Calculated properties

| Crystal | Functional | Remark | K/G | Speed of sound (longitudinal) [km s⁻¹] | Speed of sound (transverse waves) [km s⁻¹] | Mean sound velocity v$_{m}$ [km s⁻¹] | Debye characteristic temperature [K] | κ$_{min}$ [W/(m·K)] |
|---|---|---|---|---|---|---|---|---|
| delta-Ni$_{3}$Sb | r²SCAN | metallic, and in good metals electrons carry most of the heat | 3.26 | 5.19 | 2.42 | 2.72 | 349 | 1.0 |